Calculated properties

According to r²SCAN, Zr2BC [Amm2] has a lowest zone-center optical phonon frequency (negative if imaginary) of 200.7 1/cm.
At the r2SCAN+rVV10 level, Nb2SnS6 (niobium tin sulfide) [P-3m1] shows a lowest zone-center optical phonon frequency (negative if imaginary) of 25.70 1/cm.
According to r²SCAN, LaCuSnS3 (lanthanum copper tin sulfide) [P21/m] (remark: doubtful: it relaxed to a cell whose proportions differ from the given one's by over 8%) has a lowest zone-center optical phonon frequency (negative if imaginary) of 48.60 1/cm, a relative permittivity ε_r (electronic contribution, averaged over directions) of 7.294 and a directionally averaged long-wavelength refractive index of 2.701.
At the SevenNet-l3i5 (machine-learned potential) level, TaMoGe2Si2 [Amm2] shows a lowest zone-center optical phonon frequency (negative if imaginary) of 73.76 1/cm.
According to GGA-PBEsol, LiGeP [R3m] has a lowest zone-center optical phonon frequency (negative if imaginary) of 167.5 1/cm.
According to HSE, ScIr2Ga intermetallic [Fm-3m] has a lowest zone-center optical phonon frequency (negative if imaginary) of 162.8 1/cm.
At the r²SCAN level, rocksalt BaO [Fm-3m] (under +3% shear between [001] and [110]) shows a lowest zone-center optical phonon frequency (negative if imaginary) of 103.1 1/cm.
At the r²SCAN level, CdZnSi2SbP3 [P1] shows a lowest zone-center optical phonon frequency (negative if imaginary) of 71.44 1/cm.
At the MACE-MPA-0 (machine-learned potential) level, MnNi7 intermetallic [Fm-3m] (biaxially strained by -2.25% in the (001) plane, cell otherwise fixed) shows a lowest zone-center optical phonon frequency (negative if imaginary) of 131.2 1/cm.
According to r²SCAN, Ti3Pt intermetallic [Pm-3n] ((111)-plane biaxial strain: +2%) has a lowest zone-center optical phonon frequency (negative if imaginary) of 110.7 1/cm.
At the GGA-PBEsol level, CsCl-type PdIn (uniaxially strained by +1.6% along [110], zero transverse strain) shows a lowest zone-center optical phonon frequency (negative if imaginary) of 131.8 1/cm.
At the GGA-PBEsol level, MgAg2SiSe4 [I-4] shows a lowest zone-center optical phonon frequency (negative if imaginary) of 19.06 1/cm.
At the r²SCAN level, NaGaSTe [Cc] (keeping the AgGaSTe lattice) shows a lowest zone-center optical phonon frequency (negative if imaginary) of 32.57 1/cm.
At the GGA-PBEsol level, GaAlB3N5 [R3m] shows a lowest zone-center optical phonon frequency (negative if imaginary) of 125.4 1/cm, a relative permittivity ε_r (electronic contribution, averaged over directions) of 5.068, a Tr(κ_L)/3 at room temperature of 54.42 W/(m·K), a lattice thermal conductivity κ_⊥ (normal to c) at room temperature of 71.06 W/(m·K), an average lattice thermal conductivity of the isotopically pure crystal at room temperature of 57.55 W/(m·K) and a directionally averaged long-wavelength refractive index of 2.251.
According to r2SCAN+D3(BJ), 2H-WSe2 has a lowest zone-center optical phonon frequency (negative if imaginary) of 22.43 1/cm.
According to SevenNet-0 (machine-learned potential), Ca2BiIO6 [R3] has a lowest zone-center optical phonon frequency (negative if imaginary) of 98.02 1/cm.
According to GGA-PBEsol, Ti3Cu [Immm] has a lowest zone-center optical phonon frequency (negative if imaginary) of 108.0 1/cm.
According to GGA-PBEsol, HfSnO4 [Cmmm] has a lowest zone-center optical phonon frequency (negative if imaginary) of 116.2 1/cm, a Tr(κ_L)/3 at room temperature of 28.33 W/(m·K) and an average lattice thermal conductivity of the isotopically pure crystal at room temperature of 28.80 W/(m·K).
According to HSE, WC-type TaC (under +2.25% shear between [11-20] and [1-100]) has a lowest zone-center optical phonon frequency (negative if imaginary) of 505.6 1/cm.
At the r²SCAN level, Be2SnSiP4 [I-4] shows a lowest zone-center optical phonon frequency (negative if imaginary) of 139.6 1/cm, a Tr(κ_L)/3 at room temperature of 43.34 W/(m·K), a lattice thermal conductivity κ_⊥ (normal to c) at room temperature of 45.94 W/(m·K), a κ_ph ∥ c at room temperature of 38.13 W/(m·K) and an average lattice thermal conductivity of the isotopically pure crystal at room temperature of 47.91 W/(m·K).
According to MACE-MPA-0 (machine-learned potential), K2SeSO5 [P1] has a lowest zone-center optical phonon frequency (negative if imaginary) of 48.69 1/cm.
According to HSE06+D3(BJ), In4Se3S [R3m] (+2% biaxial strain in the (0001) plane) has a lowest zone-center optical phonon frequency (negative if imaginary) of 23.88 1/cm.
At the GGA-PBEsol level, D019 Fe3Ga (ε_[0001] = +0.8%, uniaxial) shows a lowest zone-center optical phonon frequency (negative if imaginary) of 139.6 1/cm.
According to SevenNet-l3i5 (machine-learned potential), La3TaO7 (lanthanum tantalum oxide) [C2221] has a lowest zone-center optical phonon frequency (negative if imaginary) of 61.47 1/cm.